DFT results

wz-AlN:Mg,Sn with 4.17% Mg and 4.17% Sn as percentages of all cation sites, zero stress, single Al44Mg2Sn2N48 SQS, homogeneous polarization switching via the nonpolar h-BN-like phase | r2SCAN (remark: the same calculation in r2SCAN+rVV10 missed its lab check; real films switch at far lower fields) | E_c (intrinsic, max. path slope, forward): 30.9 MV/cm | intrinsic coercive field from max. dE/dP along the path, backward switching: 30.8 MV/cm
polar Pca2₁ phase of HfO2 with 6.25 cat.% La and 3.12 cat.% W, stress-free, single Hf29La2WO64 special quasirandom structure, collective polarization reversal through the Pbcm intermediate with oxygen crossing the cation planes | LDA (remark: the same calculation in r2SCAN+rVV10 missed its lab check; real films switch at far lower fields) | E_c (intrinsic, max. path slope, forward): 18.7 MV/cm | intrinsic coercive field from max. dE/dP along the path, backward switching: 18.3 MV/cm
wz-AlN with O impurities on 6.25% of anion lattice sites, compensated by vacancies on 2.08% of cation lattice sites, σ = 0, Al47N45O3 cell, uniform +P → layered hexagonal → −P switching | PBEsol (remark: the same calculation in r2SCAN+rVV10 missed its lab check; real films switch at far lower fields) | E_c (intrinsic, max. path slope, forward): 26.5 MV/cm | intrinsic coercive field from max. dE/dP along the path, backward switching: 26.5 MV/cm
Pca2₁ ZrO2 with 3.12% Ca on cation sites, compensated by vacancies on 1.56% of O sites, (111) film, +2% biaxial strain, Zr31CaO63 SQS cell, homogeneous polarization switching with polar and spacer layers interchanged | PBEsol (remark: the same calculation in r2SCAN+rVV10 missed its lab check; real films switch at far lower fields) | E_c (intrinsic, max. path slope, forward): 5.8 MV/cm | intrinsic coercive field from max. dE/dP along the path, backward switching: 5.0 MV/cm
wz-GaN:Mg,Ti with 25% Mg and 25% Ti as percentages of all cation sites, zero stress, single Ga24Mg12Ti12N48 SQS, homogeneous polarization switching via the nonpolar h-BN-like phase | PBEsol (remark: the same calculation in r2SCAN+rVV10 missed its lab check; real films switch at far lower fields) | E_c (intrinsic, max. path slope, forward): 15.8 MV/cm | intrinsic coercive field from max. dE/dP along the path, backward switching: 13.9 MV/cm
wurtzite Al0.67Sc0.33N doped with Ca on 6.25% of cation sites and charge-compensated by vacancies on 2.08% of the N sites, zero stress, single Al29Sc16Ca3N47 SQS, homogeneous polarization switching via the nonpolar h-BN-like phase | PBEsol (remark: the same calculation in r2SCAN+rVV10 missed its lab check; real films switch at far lower fields) | E_c (intrinsic, max. path slope, forward): 9.8 MV/cm | intrinsic coercive field from max. dE/dP along the path, backward switching: 5.6 MV/cm
polar orthorhombic (Pca21) HfO2 with Ti on 12.5% of the cation sites, stress-free, one quasi-random Hf28Ti4O64 cell, uniform polarization reversal through the tetragonal structure | r2SCAN+rVV10 (remark: this method missed its lab check; the tetragonal structure is distorted; real films switch at far lower fields) | E_c (intrinsic, max. path slope, forward): 9.6 MV/cm | intrinsic coercive field from max. dE/dP along the path, backward switching: 17.5 MV/cm
Pca2₁ Hf0.5Zr0.5O2 with 3.12% Mg on cation sites, compensated by vacancies on 1.56% of O sites, (001) film, -2% biaxial strain, Zr16Hf15MgO63 SQS cell, homogeneous polarization switching with polar and spacer layers interchanged | LDA (remark: the same calculation in r2SCAN+rVV10 missed its lab check; real films switch at far lower fields) | E_c (intrinsic, max. path slope, forward): 10.2 MV/cm | intrinsic coercive field from max. dE/dP along the path, backward switching: 9.1 MV/cm
polar orthorhombic (space group No. 29) ZrO2 co-substituted with La (3.12% of cation sites) and Y (3.12% of cation sites) plus compensating O-site vacancies (1.56% of O sites), cell relaxed to zero stress, single Zr30LaYO63 SQS, all units switched together via the tetragonal structure | r2SCAN+rVV10 (remark: this method missed its lab check; real films switch at far lower fields) | E_c (intrinsic, max. path slope, forward): 8.3 MV/cm | intrinsic coercive field from max. dE/dP along the path, backward switching: 5.0 MV/cm
polar orthorhombic (Pca21) HfO2, (001)-oriented film under -2% epitaxial (biaxial) strain, coherent switching in which polar and spacer layers interchange | r2SCAN (remark: the same calculation in r2SCAN+rVV10 missed its lab check; real films switch at far lower fields) | E_c (intrinsic, max. path slope, forward): 21.1 MV/cm | intrinsic coercive field from max. dE/dP along the path, backward switching: 21.2 MV/cm
wz-Al0.75Sc0.25N with O impurities on 12.5% of anion lattice sites, compensated by vacancies on 4.17% of cation lattice sites, zero stress, single Al34Sc12N42O6 SQS, homogeneous polarization switching via the nonpolar h-BN-like phase | LDA (remark: the same calculation in r2SCAN+rVV10 missed its lab check; real films switch at far lower fields) | E_c (intrinsic, max. path slope, forward): 14.5 MV/cm | intrinsic coercive field from max. dE/dP along the path, backward switching: 11.6 MV/cm
wurtzite Ga0.75Sc0.25N with 8.33% Al on the cation sublattice, zero stress, single Ga32Sc12Al4N48 SQS, homogeneous polarization switching via the nonpolar h-BN-like phase | PBEsol (remark: the same calculation in r2SCAN+rVV10 missed its lab check; real films switch at far lower fields) | E_c (intrinsic, max. path slope, forward): 23.0 MV/cm | intrinsic coercive field from max. dE/dP along the path, backward switching: 23.1 MV/cm
polar orthorhombic (Pca21) ZrO2 with Sb on 6.25% of the cation sites and compensating vacancies on 1.56% of the O sites, stress-free, one quasi-random Zr30Sb2O63 cell, uniform polarization reversal with oxygen crossing the cation planes, through Pbcm | PBEsol (remark: the same calculation in r2SCAN+rVV10 missed its lab check; real films switch at far lower fields) | E_c (intrinsic, max. path slope, forward): 13.6 MV/cm | intrinsic coercive field from max. dE/dP along the path, backward switching: 14.7 MV/cm
wurtzite Zn0.67Mg0.33O:Ga with 12.5% cation-site substitution and 6.25% of cation sites vacant for charge compensation, zero stress, single Zn23Mg16Ga6O48 SQS, homogeneous polarization switching via the nonpolar h-BN-like phase | r2SCAN+rVV10 (remark: this method missed its lab check; real films switch at far lower fields) | E_c (intrinsic, max. path slope, forward): 6.4 MV/cm | intrinsic coercive field from max. dE/dP along the path, backward switching: 4.6 MV/cm
polar orthorhombic (Pca21) Hf0.5Zr0.5O2 with Ge on 6.25% of the cation sites, (001) film at -1% biaxial strain, one quasi-random Hf15Zr15Ge2O64 cell, uniform polarization reversal with oxygen crossing the cation planes, through Pbcm | r2SCAN+rVV10 (remark: this method missed its lab check; real films switch at far lower fields) | E_c (intrinsic, max. path slope, forward): 16.8 MV/cm | intrinsic coercive field from max. dE/dP along the path, backward switching: 17.2 MV/cm
wz-GaN:Mg,Nb with 4.17% Mg and 2.08% Nb as percentages of all cation sites, zero stress, single Ga45Mg2NbN48 SQS, homogeneous polarization switching via the nonpolar h-BN-like phase | r2SCAN+rVV10 (remark: this method missed its lab check; real films switch at far lower fields) | E_c (intrinsic, max. path slope, forward): 37.1 MV/cm | intrinsic coercive field from max. dE/dP along the path, backward switching: 37.2 MV/cm
polar Pca2₁ phase of Hf0.5Zr0.5O2 with 12.5 cat.% Sc and 12.5 cat.% Ta, cell relaxed to zero stress, single Hf12Zr12Sc4Ta4O64 SQS, all units switched together via the tetragonal structure | r2SCAN (remark: the same calculation in r2SCAN+rVV10 missed its lab check; real films switch at far lower fields) | E_c (intrinsic, max. path slope, forward): 15.6 MV/cm | intrinsic coercive field from max. dE/dP along the path, backward switching: 22.1 MV/cm
polar orthorhombic (Pca21) ZrO2 with Ti on 9.38% of the cation sites, stress-free, one quasi-random Zr29Ti3O64 cell, uniform polarization reversal with the polar and spacer layers swapping roles | PBEsol (remark: the same calculation in r2SCAN+rVV10 missed its lab check; another path to the same state is lower; real films switch at far lower fields) | E_c (intrinsic, max. path slope, forward): 11.8 MV/cm | intrinsic coercive field from max. dE/dP along the path, backward switching: 11.8 MV/cm
Pca2₁ Hf0.5Zr0.5O2 with 6.25% Gd on cation sites, compensated by vacancies on 1.56% of O sites, (111) film, -2% biaxial strain, Hf15Zr15Gd2O63 SQS cell, homogeneous polarization switching with polar and spacer layers interchanged | LDA (remark: the same calculation in r2SCAN+rVV10 missed its lab check; real films switch at far lower fields) | E_c (intrinsic, max. path slope, forward): 7.4 MV/cm | intrinsic coercive field from max. dE/dP along the path, backward switching: 5.7 MV/cm
Pca2_1 ZrO2:Sn with 3.12% Sn on the cation sublattice and 3.12% uncompensated O vacancies on the O sublattice, stress-free, single Zr31SnO62 special quasirandom structure, collective polarization reversal through the Pbcm intermediate with oxygen crossing the cation planes | LDA (remark: the same calculation in r2SCAN+rVV10 missed its lab check; real films switch at far lower fields) | E_c (intrinsic, max. path slope, forward): 13.1 MV/cm | intrinsic coercive field from max. dE/dP along the path, backward switching: 11.4 MV/cm
w-AlN, stress-free, uniform polarization reversal through the layered hexagonal structure | r2SCAN+rVV10 (remark: this method missed its lab check; real films switch at far lower fields) | E_c (intrinsic, max. path slope, forward): 32.1 MV/cm | intrinsic coercive field from max. dE/dP along the path, backward switching: 32.1 MV/cm
Pca2_1 Hf0.5Zr0.5O2:Sc with 6.25% Sc on the cation sublattice and 1.56% compensating plus 1.56% uncompensated V_O on the O sublattice, stress-free, single Hf15Zr15Sc2O62 special quasirandom structure, collective polarization reversal through the Pbcm intermediate with oxygen crossing the cation planes | r2SCAN (remark: the same calculation in r2SCAN+rVV10 missed its lab check; real films switch at far lower fields) | E_c (intrinsic, max. path slope, forward): 16.8 MV/cm | intrinsic coercive field from max. dE/dP along the path, backward switching: 16.5 MV/cm
polar orthorhombic (Pca21) ZrO2 with Ge on 6.25% of the cation sites, (111) film at +1% biaxial strain, one quasi-random Zr30Ge2O64 cell, uniform polarization reversal through the tetragonal structure | PBEsol (remark: the same calculation in r2SCAN+rVV10 missed its lab check; real films switch at far lower fields) | E_c (intrinsic, max. path slope, forward): 8.1 MV/cm | intrinsic coercive field from max. dE/dP along the path, backward switching: 6.2 MV/cm
polar orthorhombic (space group No. 29) HfO2 with Zr on 50% of cation sites, the dopants arranged to fill adjacent cation planes normal to c in turn, Hf16Zr16O64 simulation cell under stress-free conditions, homogeneous 180° switching through the Pbcm structure with oxygen crossing the metal-atom planes | PBEsol (remark: the same calculation in r2SCAN+rVV10 missed its lab check; real films switch at far lower fields) | E_c (intrinsic, max. path slope, forward): 16.1 MV/cm | intrinsic coercive field from max. dE/dP along the path, backward switching: 16.1 MV/cm